First-principles data

| crystal | system | functional | remark | 0 K bond dissociation energy [eV] |
|---|---|---|---|---|
| gas-phase dissociation ZnHEt → ZnH + C2H5 | - | PBE0-D3(BJ)//ωB97X-D3(BJ) | not checked against measurements | 2.71 |
| bond scission in a free IrF(CO)₃ molecule to form IrF(CO)₂ and CO | - | ωB97M-V//ωB97X-D3(BJ) | not checked against measurements | 1.39 |
| gas-phase dissociation n-C3F7I → CF2ICF2 + CF3 | parent molecule: heptafluoro-1-iodopropane | B2GP-PLYP-D3(BJ)//ωB97X-D3(BJ) | not checked against measurements | 3.71 |
| bond scission in a free SiCl(NH₃) molecule to form SiCl and NH₃ | - | B2GP-PLYP-D3(BJ)//ωB97X-D3(BJ) | not checked against measurements | 0.84 |
| gas-phase dissociation Si(NHtBu) → Si + NHtBu | - | ωB97M-V//ωB97X-D3(BJ) | not checked against measurements | 4.21 |
| gas-phase dissociation SiMe(NCO) → SiMe + NCO | - | PBE0-D3(BJ)//ωB97X-D3(BJ) | not checked against measurements | 4.75 |
| gas-phase dissociation SMe → CH3 + S | parent molecule: methanethiyl radical | ωB97M-V//ωB97X-D3(BJ) | not checked against measurements | 3.18 |
| reaction AlH₂(OSiH₃)(g) → AlH(OSiH₃)(g) + H(g) | - | B2GP-PLYP-D3(BJ)//ωB97X-D3(BJ) | not checked against measurements | 3.50 |
| the gas-phase dissociation MoF4(NH2) → MoF3(NH2) + F | - | r²SCAN-D4//ωB97X-D3(BJ) | not checked against measurements | 4.91 |
| the gas-phase dissociation In(NH2)2 → In(NH2) + NH2 | - | B2GP-PLYP-D3(BJ)//ωB97X-D3(BJ) | not checked against measurements | 1.13 |
| reaction AlFCl(g) → AlF(g) + Cl(g) | - | ωB97M-V//ωB97X-D3(BJ) | not checked against measurements | 2.72 |
| bond scission in a free CH₂FCF₂ molecule to form CF₂ and CH₂F | parent molecule: 1,1,2-trifluoroethyl radical | r²SCAN-D4//ωB97X-D3(BJ) | not checked against measurements | 2.56 |
| the gas-phase dissociation GaH3(NCMe) → GaH2(NCMe) + H | NCMe: acetonitrile | B2GP-PLYP-D3(BJ)//ωB97X-D3(BJ) | not checked against measurements | 3.44 |
| bond scission in a free GaF₂(OH) molecule to form GaF₂ and OH | - | ωB97M-V//ωB97X-D3(BJ) | not checked against measurements | 4.17 |
| reaction CF₃CN(g) → CF₃C(g) + N(g) | parent molecule: trifluoroacetonitrile | B2GP-PLYP-D3(BJ)//ωB97X-D3(BJ) | not checked against measurements | 9.24 |
| gas-phase dissociation c-C4F6 → C4F5 (SMILES F[C]1C(F)=C(F)C1(F)F) + F | parent molecule: hexafluorocyclobutene | ωB97M-V//ωB97X-D3(BJ) | not checked against measurements | 5.01 |
| gas-phase dissociation AlH3(py) → AlH2(py) + H | py: pyridine | r²SCAN-D4//ωB97X-D3(BJ) | not checked against measurements | 3.18 |
| the gas-phase dissociation MoCpH(CO)3 → MoH(CO)3 + Cp | - | B2GP-PLYP-D3(BJ)//ωB97X-D3(BJ) | not checked against measurements | 5.35 |
| bond scission in a free SiF₂(OH) molecule to form SiF₂ and OH | - | PBE0-D3(BJ)//ωB97X-D3(BJ) | not checked against measurements | 3.45 |
| the gas-phase dissociation SiFClBr2 → SiClBr2 + F | - | PBE0-D3(BJ)//ωB97X-D3(BJ) | not checked against measurements | 6.18 |
| the gas-phase dissociation Hf(CH2SiMe3)Cl3 → Hf(CH2SiMe3)Cl2 + Cl | - | r²SCAN-D4//ωB97X-D3(BJ) | not checked against measurements | 5.40 |
| gas-phase dissociation Zr(CH2SiMe3)Cl3 → Zr(CH2SiMe3)Cl2 + Cl | - | r²SCAN-D4//ωB97X-D3(BJ) | not checked against measurements | 5.15 |
| the gas-phase dissociation Ir(hfac)(C2H4)2 → Ir(hfac)(C2H4) + C2H4 | hfac: hexafluoroacetylacetonato | ωB97M-V//ωB97X-D3(BJ) | not checked against measurements | 2.32 |
| the gas-phase dissociation Al(tBu)3 → Al(tBu)2 + tBu | - | PBE0-D3(BJ)//ωB97X-D3(BJ) | not checked against measurements | 2.59 |